Computed values

r2SCAN+U predicts that TlMo6O17 [P-3m1] has a ΔEf of -1.89 eV atom⁻¹.
r2SCAN+rVV10 predicts that C₁₁H₈Cl₂N₂O₂ [P1̄] has a ΔEf of -0.14 eV atom⁻¹.